{"formula": "scheelite-type LuVO4", "sg": "I41/a", "case": "+0.75% shear strain between [001] and [100]", "xc": "DFT-PBEsol", "remark": "doubtful: the differences between the cells may be largely numerical noise or rounding", "effective mass of electrons [m0]": 2.07}
{"formula": "C6H9N3S2", "sg": "P21", "xc": "HSE06+D3(BJ)", "effective mass of electrons [m0]": 2.51}
{"formula": "Li3NbO4", "sg": "I-42m", "xc": "mBJ", "remark": "doubtful", "effective mass of electrons [m0]": 6.67}
{"formula": "orthorhombic Au2CdGeS4", "sg": "Pmn21, orthorhombic", "case": "+0.8% biaxial strain in the (100) plane", "xc": "DFT-PBEsol", "effective mass of electrons [m0]": 0.41}
{"formula": "triclinic C6H2B2Cl2O4", "sg": "P-1, triclinic", "xc": "r2SCAN+D3(BJ)", "remark": "doubtful: two programs disagree under rVV10", "effective mass of electrons [m0]": 2.50}
{"formula": "monoclinic C2H6Cd", "sg": "P21/c, monoclinic", "xc": "r2SCAN+D3(BJ)", "effective mass of electrons [m0]": 0.99}
{"formula": "monoclinic Al6AsP5", "sg": "Cm, monoclinic", "case": "-2% uniaxial strain along [001]", "xc": "DFT (r2SCAN)", "effective mass of electrons [m0]": 0.33}
{"formula": "La6BiSbS6", "sg": "Cm", "xc": "DFT-PBEsol", "effective mass of electrons [m0]": 0.45}
{"formula": "hexagonal NaZnAs", "sg": "P63/mmc, hexagonal", "xc": "DFT (r2SCAN)", "effective mass of electrons [m0]": 0.09}
{"formula": "Zr2IClBr4", "sg": "Cm", "case": "Cm order with 67% unlike pairs", "xc": "vdW-DF-cx", "remark": "doubtful: the gap is so narrow that the bands may be inverted", "effective mass of electrons [m0]": 2.06}
{"formula": "trigonal MnN2S2", "sg": "P-3m1, trigonal", "xc": "r2SCAN+rVV10", "remark": "doubtful", "effective mass of electrons [m0]": 0.77}
{"formula": "CaAl2P2", "sg": "R-3m", "xc": "DFT (r2SCAN)", "effective mass of electrons [m0]": 0.36}
{"formula": "orthorhombic ZrTeF2", "sg": "Pmmn, orthorhombic", "xc": "DFT (r2SCAN)", "effective mass of electrons [m0]": 0.70}
{"formula": "rhombohedral LaCoH6", "sg": "R-3m, rhombohedral", "xc": "DFT-PBEsol", "effective mass of electrons [m0]": 0.72}
{"formula": "rhombohedral SrZnGe2O6", "sg": "R-3, rhombohedral", "xc": "DFT (r2SCAN)", "effective mass of electrons [m0]": 0.38}
{"formula": "K2NiF4-type Ba2ZrO4", "case": "+4.5% shear strain between [001] and [100]", "xc": "PBEsol+SOC", "remark": "doubtful", "effective mass of electrons [m0]": 0.53}